Simulation summary

Within r²SCAN+rVV10 with HSE06 band edges, interstitial H in ScI3 (R-3) (in the growth that favours it most) is found to have an energy of formation for net charge +1 with the electron chemical potential at the VBM of 0.52 eV, an energy of formation for net charge 0 with the electron chemical potential at the VBM of 2.64 eV and an energy of formation for net charge -1 with the electron chemical potential at the VBM of 3.68 eV. Within r²SCAN+rVV10, a self-trapped hole (STH) in HgCd3Se4 (P-43m, no. 215) (remark: no self-trapped carrier was found) is found to have an EST of 0.00 eV. A fluorine-on-sulfur substitution in Sr3Te2S (I4/mmm, no. 139) was studied in HSE06 (remark: further charges may be stable), where its (0/1+) CTL above the VBM equals 2.35 eV and its (0/1+) CTL below the CBM equals 0.15 eV. the AZTS(001) surface (I-4, no. 82) (outermost layer half a layer of AgZn, subsurface 2 S, from the bulk band edges) was studied in HSE06, where its EA equals 3.64 eV. La2CdCl8 (C2/m) was studied in r²SCAN+rVV10, where its V/N equals 26.6 A^3/atom. Within HSE06, N on O's site next to N on O's site in HfSiO4 (I41/amd) is found to have an E_bind for N_O¹⁺ + N_O¹⁺ ⇌ (N_O-N_O)²⁺ (energy released on pairing) of 3.27 eV, an E_bind for N_O⁰ + N_O¹⁺ ⇌ (N_O-N_O)¹⁺ (energy released on pairing) of 2.46 eV, an E_bind for N_O⁰ + N_O⁰ ⇌ (N_O-N_O)⁰ (energy released on pairing) of 1.32 eV and an E_bind for N_O¹⁻ + N_O¹⁻ ⇌ (N_O-N_O)²⁻ (energy released on pairing) of -0.37 eV. Within r²SCAN+U, the iron(II) sulphate(100) surface (Pnma, no. 62) (outermost layer O, subsurface S and 3 O) is found to have an isotropic part of the surface stress tensor (positive for tension) of 0.4 N/m. A vacancy on the phosphorus sublattice in trilithium heptaphosphide (P212121, no. 19) (crystallographic site 4a located at 0.03, 0.94, 0.57) was studied in DD-RSH-CAM (remark: further charges may be stable), where its (2−/1−) CTL above the VBM equals 1.69 eV, its (2−/1−) CTL below the CBM equals 1.19 eV, its (3−/2−) CTL above the VBM equals 2.30 eV and its (3−/2−) CTL below the CBM equals 0.58 eV. A vacancy on the silicon sublattice adjacent to a vacancy on the oxygen sublattice in sinoite (disilicon dinitride oxide) was studied in HSE06, where its (1−/0) CTL above the VBM equals 2.32 eV, its (1−/0) CTL below the CBM equals 4.29 eV, its (2−/1−) CTL above the VBM equals 3.12 eV and its (2−/1−) CTL below the CBM equals 3.48 eV. Within r²SCAN+rVV10 with HSE06 band edges, a dysprosium-on-tin substitution in Ba5SnTe6 (C2/m, no. 12) (at the defect's most favorable μ limit) is found to have a midgap formation energy of -0.05 eV. the ν-samarium orthoborate(010) surface (outermost layer O, subsurface O and Sm, from the bulk band edges) was studied in HSE06 (remark: 4f levels left out), where its EA equals -0.02 eV. the Sr2YSbO6(01-12) surface (R-3, no. 148) (outermost layer O, subsurface 2 Sr, from the bulk band edges) was studied in r2SCAN, where its EA equals -0.12 eV.